When the (110) beta-elemental tin surface (4.1 Å film) is calculated with LDA (VWN) (remark: doubtful), the average DOS within approximately ±0.2 eV of the Fermi level is 0.551 states/eV per atom.
When a neutral In-on-Sc antisite in Sc2InAlN4 in Pmmm (32-atom cell, from the pure elements) is calculated with GGA-PBE, the E_form is 4.56 eV.
When ordered Ge0.5Si0.5O2 in #113 is calculated with GGA-PBE, the V/N is 8.9 Å³ per atom.
When the (110) ScYN2 surface in #123 (7.1 Å film) is calculated with GGA-PBE, the E_vac − E_CBM is 2.98 eV.
We ran r2SCAN meta-GGA on a neutral W vacancy in a sheet of WTe2 (36-atom cell, Te-rich) (remark: doubtful: it includes the strain energy of another functional's geometry) and found that its E_form is 3.41 eV.
We ran GGA-PBEsol on the (010) PtPdGeSi surface in #26 (12.2 Å film) and found that its ⟨dNN⟩ is 2.437 Å, its film thickness measured between the outermost atomic centers is 10.89 Å and its shortest nearest-neighbor distance is 2.359 Å.
We ran GGA-PBE on the (11-20) surface of NaCu4Sb2 in R-3m (4.3 Å film) and found that its specific surface energy is 0.65 J/m².
We ran HSE06@PBE on a 2D sheet of ordered Sn0.5Ge0.5Se in #26 (1 layer) (remark: doubtful) and found that its ionisation energy is 4.98 eV.
When AuAg in #187 is calculated with GGA-PBE, the formation energy is -0.05 eV atom⁻¹. Measurements on Ag0.5Au0.5 (alloy, Fm-3m) find a formation enthalpy of -0.95 kcal/mol, or -0.0412 eV/atom (solid solution).
We ran GGA-PBE on Mn incorporated on the Sc sublattice (Mn_Sc) in MgAgAs-type ScAuSn (1 in 8) and found that its cell parameter a is 6.504 Å, its avg. dopant–NN distance (4 neighbors) is 2.806 Å and its relative variation of the volume per atom is -0.369 %.
We ran HSE06 hybrid DFT on Al2PAs in R3m and found that its theoretical lowest direct band-gap energy E_dir is 2.940 eV.
When the (11-20) wurtzite mercury(II) selenide surface in #186 (6.5 Å film) is calculated with PET-MAD-S 1.6 (machine-learned potential), the specific surface energy is 0.21 J/m².
We ran GGA-PBE on the (11-20) WZ indium monophosphide surface (4.2 Å film) and found that its specific surface energy is 0.43 J/m². As measured, InP (F-43m) has a surface energy of 0.86 J/m² ((110) face, fracture surface energy).
We ran r2SCAN+rVV10 on the (100) zirconium oxide surface in #29 (7.9 Å film) (remark: doubtful: the cells may differ in a second way, such as a distortion that only some of them made, so their differences needn't come from the stated change) and found that its specific surface energy is 1.66 J/m². In the lab, ZrO2 (amorphous) shows a mean surface energy of 0.7 J/m² (surface enthalpy, derived from experimental data).
When the (0001) gadolinium trichloride surface in #176 (8.1 Å film) is calculated with r2SCAN meta-GGA, the maximum spin magnetic moment on a single atom is 6.760 μ_B.
When a 2D sheet of WMoSeTe3 in #12 (1 layer) is calculated with PW91, the theoretical lowest direct band-gap energy E_dir is 1.212 eV.